1. SiHCl2 adsorbed on Si-terminated C54-TiSi2(111) precovered with 10.3 CH3 per nm², 1.36 nm² cell: optB88-vdW//rev-vdW-DF2 (remark: the same calculation in rev-vdW-DF2 missed its lab check on clean surfaces; the surface itself rearranges; includes a transfer of charge that depends on the cell, and is probably overstated; the layer has a lower arrangement that the search missed; may include a further rebuilding of the surface; it binds differently on the clean surface) ΔE_ads relative to the clean surface (positive = weaker adsorption) 1.56 eV
2. CH₃CH₂OH(ads) on Ru(0001) at a preadsorbed DMBD coverage of 1.3 nm⁻², 1.59 nm² cell, dmbd: 2,3-dimethylbutadiene: r2SCAN+rVV10//rev-vdW-DF2 (remark: the same calculation in rev-vdW-DF2 missed its lab check on clean surfaces; the clean surface's cell may differ in width) ΔE_ads relative to the clean surface (positive = weaker adsorption) 0.10 eV